First-principles data

At the r2SCAN+rVV10 level, the Y-Ag-Zn compound Y4AgZn3 in R-3m, no. 166 shows a width of the hyperbolic energy window of 0.00 eV, a C* (CIE L*C*h) of 2, a CIELAB lightness of 74, an a* (CIE 1976 L*a*b*) of 1, a b* of 2 and a minimum plasma frequency over polarization directions of 3.40 eV.